Computed values

Compound  System  Method  Remark  Result
OH-terminated α-cristobalite SiO2(101) bearing 4.9 single Si–OH groups per square nanometer  C atom (in C3H9O4Si; bonded to 2 H, O and C) of the adsorbed product of the step O-SiHMe(OEt)* + O3 → O-SiH(OEt)(OOOMe)* (earlier: SiHMe(OEt)2 binds at O-H and loses OEt as EtOH), adsorbate coverage of 0.61 per nm²  HSE06 ΔSCF on r²SCAN+rVV10 geometries  not checked against measurements; the product may have lower forms  core-level C 1s binding-energy shift (relative to C bonded to 2 H, O and C in gaseous SiHMe(OEt)2) 0.19 eV
hydroxylated α-Al2O3 (0001) facet with bridge-bonded OH at a surface concentration of 15.3/nm²  C atom (in a molecule with no bond to the surface; bonded to H and 2 N; C-N 1.33 to 1.35 Å) of intact adsorbed 1,2,4-triazole, adsorbate coverage of 0.73 per nm²  r²SCAN ΔSCF on r²SCAN+rVV10 geometries  not checked against measurements  core-level C 1s binding-energy shift (relative to C bonded to H and 2 N in gaseous triazole, 1.32 and 1.36 Å from its heavy neighbours) -1.28 eV; initial-state part of the C 1s shift (relative to C bonded to H and 2 N in gaseous triazole, 1.32 and 1.36 Å from its heavy neighbours) -0.35 eV; final-state (screening) part of the C 1s shift (relative to C bonded to H and 2 N in gaseous triazole, 1.32 and 1.36 Å from its heavy neighbours) -0.93 eV
hydroxylated monoclinic HfO2(001), with 7.6 bridging OH per nm²  C atom (in C4H13HfN2O; bonded to 3 H and N; one of 4 alike) of the adsorbed product of the step O-Hf(NMe2)3* + H2O → O-Hf(NMe2)2(OH)* + HNMe2 (earlier: Hf(NMe2)4 binds at O-H and loses NMe2 as HNMe2), coverage 0.95 per nm²  r²SCAN ΔSCF on r²SCAN+rVV10 geometries  not checked against measurements; the product may have lower forms  C 1s CLS referenced to C bonded to 3 H and N in free Hf(NMe2)4, average of 8 like atoms -0.37 eV; initial-state component of the C 1s core-level shift (CLS) with respect to C bonded to 3 H and N in the free Hf(NMe2)4 molecule, averaged over the 8 such atoms 0.45 eV; screening (final-state) component of the C 1s XPS shift relative to the 8-atom average for C bonded to 3 H and N in free Hf[N(CH3)2]4 molecules -0.82 eV